Simulation summary

crystal & case & functional & shortest Nb–F bond [Å] & longest Nb-F bond distance [Å] & distance from adsorbate Nb to the bonded surface O atom [Å] & height above the topmost non-hydrogen atom of the adsorbate-free surface [Å] \\
\hline
α-cristobalite SiO2(101) surface with 4.9 single silanol groups per nm² & Nb atom (bonded to 5 F, and to O of the surface) of intact adsorbed NbF5, coverage 0.61 per nm² & r2SCAN+rVV10 & 1.84 & 1.91 & 2.25 & 2.1 \\